Computed values

Task: estimate the HSE06 result for Re on Ga's site in ZnInGaO4 (R3m) (remark: spin-orbit coupling matters here, and is left out; less sure for a partly filled d or f shell; the host's gap may be too narrow).
Answer: (+/0) charge transition level above the VBM 2.81 eV and (+/0) charge transition level below the CBM 0.23 eV

Task: estimate the r2SCAN result for an oxygen divacancy (V_O–V_O) in monoclinic HZO (#7) (an ordered alloy, in its lowest form at each charge) (remark: the pair may not be bound; its two charges lie on unlike sites or axes; not checked against measurements).
Answer: (4+/2+) charge transition level above the VBM 2.91 eV, pressure dependence of the (+4/+2) level above EV, d(ET − EV)/dP -6 meV/GPa and pressure coefficient of the depth of the (+4/+2) charge transition level below the conduction band edge 19 meV/GPa

Q: What does r2SCAN with HSE06 band edges give for a Re substitutional on Sc in monoclinic ScAl7N8 (#8) (an ordered alloy) (remark: spin-orbit coupling matters here, and is left out; less sure for a partly filled d or f shell; an unsure finite-size correction; the carriers may be the host's own; a charge may not be stable; the host's gap may be too narrow)?
A: The (4+/3+) charge transition level above the VBM is 0.48 eV and the (4+/3+) charge transition level below the CBM is 4.87 eV.

Q: What does r2SCAN give for the H-As pair (H_i–As_Si) in 4H-silicon carbide (#186) (in its lowest form at each charge) (remark: the pair may not be bound; its two charges lie on unlike sites or axes; not checked against measurements)?
A: The (2+/0) charge transition level above the VBM is 0.95 eV, the pressure dependence of the (+2/0) level above EV, d(ET − EV)/dP is 0 meV/GPa and the pressure coefficient of the depth of the (+2/0) charge transition level below the conduction band edge is 2 meV/GPa.

Q: What does r2SCAN give for a P substitutional on Al in alpha-alumina (in its lowest form at each charge) (remark: not checked against measurements)?
A: The (2+/0) charge transition level above the VBM is 3.91 eV, the pressure dependence of the (+2/0) level above EV, d(ET − EV)/dP is 28 meV/GPa and the pressure coefficient of the depth of the (+2/0) charge transition level below the conduction band edge is 21 meV/GPa.

Task: estimate the r2SCAN with HSE06 band edges result for Mo on Ta's site in B-Ta2O5 (C2/c) (remark: less sure for a partly filled d or f shell; a charge may not be stable; the host's gap is unsure).
Answer: (0/−) charge transition level above the VBM 3.50 eV, (0/−) charge transition level below the CBM 1.24 eV, (−/2−) charge transition level above the VBM 3.66 eV and (−/2−) charge transition level below the CBM 1.08 eV

Q: What does DD-r2SCAN give for a Ti substitutional on Ge in rutile germanium dioxide (#136) (in its lowest form at each charge) (remark: not checked against measurements)?
A: The (0/−) charge transition level above the VBM is 4.15 eV, the pressure dependence of the (0/-1) level above EV, d(ET − EV)/dP is 17 meV/GPa and the pressure coefficient of the depth of the (0/-1) charge transition level below the conduction band edge is 35 meV/GPa.

Q: What does r2SCAN with HSE06 band edges give for interstitial Ti in monoclinic ZrO2 (P21/c) (remark: a lower state may be missing; less sure for a partly filled d or f shell; a charge may not be stable; the host's gap may be too narrow)?
A: The (+/0) charge transition level above the VBM is 4.45 eV, the (+/0) charge transition level below the CBM is 0.76 eV, the (0/−) charge transition level above the VBM is 4.63 eV, the (0/−) charge transition level below the CBM is 0.58 eV, the (−/2−) charge transition level above the VBM is 4.97 eV and the (−/2−) charge transition level below the CBM is 0.24 eV.

Q: What does DD-RSH-CAM give for Si on Ba's site in tetragonal BaTiO3 (P4mm) (remark: the perfect host is probably unstable at 0 K)?
A: The (2+/+) charge transition level above the VBM is 3.61 eV, the (2+/+) charge transition level below the CBM is 0.75 eV, the (+/0) charge transition level above the VBM is 3.89 eV and the (+/0) charge transition level below the CBM is 0.46 eV.

Q: What does HSE06 give for iron ad-atom on a single freestanding sheet of 2H-phase MoS2 (remark: such values missed their lab check)?
A: The (2+/+) charge transition level above the VBM is -0.45 eV, the (2+/+) charge transition level below the CBM is 2.68 eV, the vacuum-referenced (+2/+1) charge transition level is -6.83 eV, the (+/0) charge transition level above the VBM is 1.60 eV, the (+/0) charge transition level below the CBM is 0.62 eV and the vacuum-referenced (+1/0) charge transition level is -4.78 eV.

Task: estimate the r2SCAN result for a Ta substitutional on Hf in m-hafnium oxide (in its lowest form at each charge) (remark: not checked against measurements).
Answer: (+/0) charge transition level above the VBM 3.86 eV, pressure dependence of the (+1/0) level above EV, d(ET − EV)/dP 18 meV/GPa and pressure coefficient of the depth of the (+1/0) charge transition level below the conduction band edge -13 meV/GPa

Task: estimate the r2SCAN+rVV10+SOC result for H on Se's site in free-standing monolayer 1T-ZrSe2 (remark: a shallow level, mostly set by the cell's size; depends on the cell's size; such values missed their lab check).
Answer: (+/0) charge transition level above the VBM 0.53 eV, (+/0) charge transition level below the CBM 0.16 eV and vacuum-referenced (+1/0) charge transition level -5.30 eV

Task: estimate the HSE06 result for Y on Be's site in wurtzite BeO (P63mc) (remark: the host's gap may be too narrow; the carriers may be the host's own; this method missed its lab check).
Answer: (+/0) charge transition level above the VBM 7.66 eV and (+/0) charge transition level below the CBM 1.91 eV

Q: What does DD-RSH-CAM + a hydrogenic model with r2SCAN's band mass give for the Ti interstitial in monoclinic gallium oxide (remark: a lower state may be missing; less sure for a partly filled d or f shell; the host's gap may be too wide; this method missed its lab check)?
A: The (2+/+) charge transition level above the VBM is 5.62 eV, the (2+/+) charge transition level below the CBM is 0.12 eV, the (+/0) charge transition level above the VBM is 5.71 eV and the (+/0) charge transition level below the CBM is 0.03 eV.

Task: estimate the r2SCAN with HSE06 band edges result for a Pd substitutional on Al in aluminum nitride (remark: less sure for a partly filled d or f shell; the host's gap may be too narrow).
Answer: (−/2−) charge transition level above the VBM 3.75 eV and (−/2−) charge transition level below the CBM 1.85 eV

Task: estimate the DD-RSH-CAM result for Sn on S's site in zinc-blende CdS (F-43m).
Answer: (4+/+) charge transition level above the VBM 1.26 eV, (4+/+) charge transition level below the CBM 1.42 eV, (+/0) charge transition level above the VBM 1.83 eV, (+/0) charge transition level below the CBM 0.85 eV, (0/−) charge transition level above the VBM 2.37 eV and (0/−) charge transition level below the CBM 0.31 eV